DFT results

- In2Ga2BAs5 (I-4m2), P substituting for As (next to 4 Ga), 1 in 25: PBEsol substitution energy -0.17 eV